TiMo6 (space group R-3m) by PBEsol → electronic density of states near the Fermi level (within about 0.2 eV) 0.506 states/eV per atom, G_Hill 111.9 GPa, E_Hill 292.9 GPa, c11 396.5 GPa, c12 177.0 GPa, c13 194.0 GPa
PtLaP (space group P63/mmc, hexagonal) by r2SCAN → electronic density of states near the Fermi level (within about 0.2 eV) 0.333 states/eV per atom, direction-averaged ωp 2.685 eV, basal-plane Drude plasma energy ħω_p 3.041 eV, ωp ∥ c 1.768 eV, product of resistivity and electron mean free path, averaged over directions 32.89 10⁻¹⁶ Ω m², basal-plane ρλ 26.64 10⁻¹⁶ Ω m²
ZrNi4Au (space group F-43m) by PBEsol → electronic density of states near the Fermi level (within about 0.2 eV) 0.637 states/eV per atom, G_Hill 98.39 GPa, E_Hill 255.3 GPa, c11 324.9 GPa, c12 152.7 GPa, c44 107.6 GPa
diindium selenide (space group P-3m1, trigonal), lattice fixed to that of In2Te by WC+SOC → electronic density of states near the Fermi level (within about 0.2 eV) 0.248 states/eV per atom, ⟨vF⟩ 5.790 10⁵ m/s
GaNiFeMn (space group F-43m, cubic) by SCAN → electronic density of states near the Fermi level (within about 0.2 eV) 0.541 states/eV per atom, ⟨vF⟩ 2.270 10⁵ m/s, spin polarization near EF 68.86 %, maximum site-projected spin moment 3.167 μ_B
Ni2La2GeP (space group P-6m2, hexagonal) by r2SCAN → electronic density of states near the Fermi level (within about 0.2 eV) 0.581 states/eV per atom, direction-averaged ωp 2.902 eV, basal-plane Drude plasma energy ħω_p 3.504 eV, ωp ∥ c 0.846 eV, product of resistivity and electron mean free path, averaged over directions 25.69 10⁻¹⁶ Ω m², basal-plane ρλ 18.32 10⁻¹⁶ Ω m²
PtRuHfMg (space group F-43m, cubic) by BEEF-vdW → electronic density of states near the Fermi level (within about 0.2 eV) 0.183 states/eV per atom, ⟨vF⟩ 4.303 10⁵ m/s
Pd2Zr (space group I4/mmm, tetragonal), lattice fixed to that of TiPd2 by LDA → electronic density of states near the Fermi level (within about 0.2 eV) 0.593 states/eV per atom